Simulation summary

crystal  space group  theory  remark  calculated E<sub>gap</sub> [eV]  experiment
tetragonal CeZr<sub>2</sub>GeO<sub>8</sub>  I-42m, #121  DD-r2SCANH with spin-orbit coupling  -  3.72  -
NiAs-type AlAs  -  r2SCAN  -  0.00  AlAs (zinc blende, F-43m): band gap 2.15 eV (300 K, indirect)
orthorhombic ErCl<sub>3</sub>  Pnnm, #58  HSE06  4f levels left out  6.16  -
SiB4O8  C2  DD-r2SCANH  -  11.53  -